DFT results

hydroxylated hexagonal La2O3(0001), with 10.0 OH per nm², etch step HBr(g) → Br (on 2 La) + H (on 1 OH) (HBr splitting its H-Br bond, starting over La and O), 1.20 nm² slab model by HSE06-D3(BJ)//r²SCAN+rVV10 (remark: not checked against measurements; other bonds change too; the surface has many forms, and lower ones may exist; the surface is metastable, as it has a lower form) → E_product,min − E_reactants for the same dissociation, product bonding not necessarily as written -2.50 eV
clean (001)-oriented slab of monoclinic HfO2, etch step *HfF2 + HF(g) → *HfF2-F + H (on 1 O), where F is shared with Hf (HF splitting its H-F bond; once the site has reacted with 2 HF), A = 1.06 nm² per surface cell by RPBE//r²SCAN+rVV10 (remark: not checked against measurements; other bonds change too; the surface is metastable, as it has a lower form) → overall reaction energy of the same dissociative step from non-interacting reactants to the most stable final state found (which may not be bonded as written) -0.83 eV